Simulation summary

Crystal	Symmetry	Case	Theory	Remark	Result
monoclinic ordered Sn0.5Ge0.25Si0.25	P2_1/m	(001)-oriented surface, d_slab = 14.0 Å, hydrogen termination	DFT (PBEsol)	-	ionization potential (IP) 4.46 eV
tetragonal Ti2Al3	I4/mmm	-	DFT (PBEsol)	-	bulk modulus K 100 GPa
monoclinic YLu3Sc4In2N10	C2	-	hybrid DFT (HSE06)	-	density 7.681 g/cm3; mean NN distance 2.281 Å; a-axis lattice constant 5.667 Å; unit-cell edge length b 16.52 Å; c 5.695 Å; interaxial angle β in the conventional cell 109.4 deg
triclinic Sc3AuO6	P-1	neutral Au-on-Sc antisite defect (6-fold site), 30-atom supercell	DFT (r2SCAN)	-	theoretical max. energy gap near EF 1.499 eV; theoretical ε(lowest unoccupied) − ε(highest occupied) 1.499 eV
CoPdZn2	P4/mmm	(110) surface, 8.2 Å film	DFT (r2SCAN)	-	WF 4.39 eV
monoclinic SrRh2Bi2	P2_1/m	(010)-oriented surface, d_slab = 9.5 Å	DFT (r2SCAN)	doubtful: the cells may differ in a second way, such as a distortion that only some of them made, so their differences needn't come from the stated change	specific surface energy 0.68 J/m2
monoclinic Co2Pd2Ni5	C2/m	-	hybrid DFT (HSE06)	doubtful: it relaxed to a cell whose proportions differ from the given one's by over 8%	mean atomic volume 12.7 Å³/atom
As14Be2Te19	P1	close pair	r2SCAN+D3(BJ)	doubtful: the cells may differ in a second way, such as a distortion that only some of them made, so their differences needn't come from the stated change	E_int of the pair (< 0 for attraction) -2.152 eV
trigonal Co2GaGe2	P-3m1	-	PBEsol+DMFT	-	largest persistent d-electron local moment in the paramagnet 0.071 μ_B; instantaneous d-shell moment (maximum over sites) 1.345 μ_B; quasiparticle mass enhancement 1/Z 1.272
orthorhombic Cu2GeSe3	-	As at the Se position (next to 3 Cu and 1 Ge), 1 out of 15	DFT (PBEsol)	doubtful: it relaxed to a cell whose proportions differ from the given one's by over 8%	substitutional energy 0.81 eV
tetragonal YSc2Sb3	I4/mmm	(100)-oriented surface, d_slab = 8.4 Å	hybrid DFT (HSE06)	-	DOS near EF (about ±0.2 eV) 0.083 states/eV per atom
Rh2O3(II)-type Al2O3	-	vanadium at the Al position, 1 out of 16	hybrid DFT (HSE06)	-	a-axis lattice constant 7.027 Å; unit-cell edge length b 4.811 Å; c 4.951 Å; ⟨d⟩ from the doped site to its 6 NNs 2.001 Å; relative change in volume per atom 1.161 %
cubic BaAgSn	P2_13	-	TASK	-	theoretical bandgap 0.00 eV
cubic Ta	Pm-3n	-	DFT (r2SCAN)	doubtful: the average over energy may be far from the value at the Fermi level itself, and can even change the other way	DOS near EF (about ±0.4 eV) 0.938 states/eV per atom
rhombohedral KAgF6	R-3m	-	DFT (PBEsol)	-	static dielectric constant 6.2
La2Ni4GeSi3	P-4m2	neutral Ge-on-Si antisite (4-fold site), 30-atom cell, from the pure elements	DFT (PBEsol)	-	E_form 0.21 eV
cubic YScPt2	Fm-3m	(110)-oriented surface, d_slab = 4.8 Å	r2SCAN+SOC	doubtful	DOS near EF (about ±0.2 eV) 0.720 states/eV per atom
monoclinic Ti3Mo5	C2/m	(010)-oriented surface, d_slab = 6.7 Å	r2SCAN+D3(BJ)-ATM	-	WF 4.71 eV
tetragonal RhCu2Al3	P4/mmm	-	r2SCAN+SOC	-	DOS near EF (about ±0.2 eV) 0.337 states/eV per atom
triclinic Ba4Au3	P-1	-	optPBE-vdW	-	DOS near EF (about ±0.2 eV) 0.667 states/eV per atom
orthorhombic ordered Mg0.5Zn0.5S	Pmc2_1	(010)-oriented surface, d_slab = 6.8 Å	DFT (r2SCAN)	-	ionization potential (IP) 6.40 eV
triclinic LiCl2	P-1	neutral Cl-site vacancy (1-fold site), 24-atom supercell	evGW0@r2SCAN	doubtful	theoretical max. energy gap near EF 4.758 eV
tetragonal Ba2AuGa3Ge4	P-4m2	-	r2SCAN+SOC	-	DOS near EF (about ±0.4 eV) 0.313 states/eV per atom
tetragonal NiTaO4	I4_1md	-	SOGGA	-	hole eff. mass (directional harmonic avg.) 4.654 m_0; largest atomic spin magnetic moment 0.782 μ_B
tetragonal Hf4CoP	P4/mcc	-	DFT (r2SCAN)	-	DOS near EF (about ±0.4 eV) 0.834 states/eV per atom
monoclinic Mg2Zn3CdSe4Te2	Cm	-	DFT (r2SCAN)	-	enthalpy of formation -0.92 eV/atom
orthorhombic K2P3	Fmmm	neutral P-site vacancy (4-fold site), 30-atom supercell	r2SCAN+D3(BJ)-ATM	-	M_tot per cell 1 μ_B; largest atomic spin magnetic moment 0.145 μ_B
trigonal Mo3VSe7Te	P3m1	Sb at the Se position (site 4 of 7), 1 out of 21	HSE06+D3(BJ)	-	DOS near EF (about ±0.4 eV) 0.102 states/eV per atom; spin polarization near the Fermi level -47.77 %; M_tot per cell 3.879 μ_B; largest atomic spin magnetic moment 1.422 μ_B
monoclinic W2NiP3	C2/m	-	r2SCAN+SOC	-	mean atomic volume 14.0 Å³/atom
Rb2AgAsS4	P-1	neutral Ag vacancy, 32-atom cell, from the pure elements	r2SCAN-L	doubtful: it includes the strain energy of another functional's geometry	E_form 1.20 eV
hexagonal Zr3CoAl3Sn2	P-62m	(10-10)-oriented surface, d_slab = 12.1 Å	DFT (PBEsol)	-	DOS near EF (about ±0.2 eV) 0.646 states/eV per atom; largest atomic spin magnetic moment 0.000 μ_B
hexagonal Hf4ZnInC2	P-6m2	(11-20)-oriented surface, d_slab = 6.5 Å	hybrid DFT (HSE06)	doubtful: it includes the strain energy of another functional's geometry	specific surface energy 2.22 J/m2